Calculations on the reaction Si-CH3 + NH3 → Si-NH2 + CH4 of one molecule with one Si-CH3 bond in a-SiCN:H with 39 at.% H (modeled as Si36N22C28H54) (one bond chosen for a low TS, 1.87 Å long, coordination 2 N + 2 C at the attacked Si and 3 H + 1 Si at the leaving C, angles to the bond at that C 109°, 110°, 114°) with r2SCAN+rVV10 (remark: this method missed its lab check on reaction energies; the glass is a bond-switching model) yield a ΔG_rxn (25 °C, gas-phase byproduct, each gas at 1 bar) of -0.88 eV, a ΔG_rxn (400 °C, gas-phase byproduct, each gas at 1 bar) of -0.84 eV and a ΔG_rxn (900 °C, gas-phase byproduct, each gas at 1 bar) of -0.79 eV.

With r2SCAN+rVV10, we obtain for the reaction Si-CH3 + HF → Si-F + CH4 of one molecule with one Si-CH3 bond in porous organosilicate glass (SiCOH) with two methyl groups to three Si (modelled as Si27C18O45H54) (at one 1.84 Å bond picked for a low transition state, with the attacked Si bonded to O at 1.62, O at 1.62, O at 1.63 and C at 1.84 Å, and the leaving C to H at 1.09, H at 1.10, H at 1.10 and Si at 1.84 Å at angles of 110°, 111° and 111° to the bond) (remark: this method missed its lab check on reaction energies; the glass is a bond-switching model) a ΔG_rxn (25 °C, gas-phase byproduct, each gas at 1 bar) of -1.53 eV, a ΔG_rxn (400 °C, gas-phase byproduct, each gas at 1 bar) of -1.48 eV and a ΔG_rxn (900 °C, gas-phase byproduct, each gas at 1 bar) of -1.39 eV.

With r2SCAN+rVV10, we obtain for the reaction Si-H + CH3OH → Si-OCH3 + H2 of one molecule with one Si-H bond in amorphous silicon nitride with 20 at.% incorporated H (SiN:H, simulated as Si44N62H26) (cleavage of one 1.49 Å bond chosen for a low-lying product, between an attacked Si bonded to 1 H and 3 N and a leaving H bonded to 1 Si) (remark: this method missed its lab check on reaction energies; the glass is a bond-switching model) a ΔG_rxn (25 °C, gas-phase byproduct, each gas at 1 bar) of -1.52 eV, a ΔG_rxn (400 °C, gas-phase byproduct, each gas at 1 bar) of -1.31 eV and a ΔG_rxn (900 °C, gas-phase byproduct, each gas at 1 bar) of -1.10 eV.